{"compound": "intermetallic Ca2AgAu3Sn4", "space_group": "P-4m2, #115", "method": "r²SCAN", "volume [Å³/atom]": 24}
{"compound": "intermetallic EuGa2Al2", "space_group": "I4/mmm, #139", "method": "r²SCAN", "volume [Å³/atom]": 20}
{"compound": "intermetallic BaPd2GaSn", "space_group": "P4/nmm, #129", "method": "r²SCAN", "volume [Å³/atom]": 23}
{"compound": "LaSrI2Br2", "space_group": "C2/c, #15", "method": "r2SCAN+rVV10", "volume [Å³/atom]": 35}
{"compound": "barium magnesium silver germanide BaMgAgGe2", "space_group": "I-4m2, #119", "method": "r²SCAN", "volume [Å³/atom]": 24}
{"compound": "Y2AgGe2", "space_group": "C2/m", "method": "r²SCAN", "volume [Å³/atom]": 22}
{"compound": "C16H20Cl2NiO10", "space_group": "P-1", "method": "r2SCAN+rVV10", "volume [Å³/atom]": 10}
{"compound": "lithium calcium arsenide Li4CaAs2", "space_group": "R-3m, #166", "method": "r²SCAN", "volume [Å³/atom]": 18}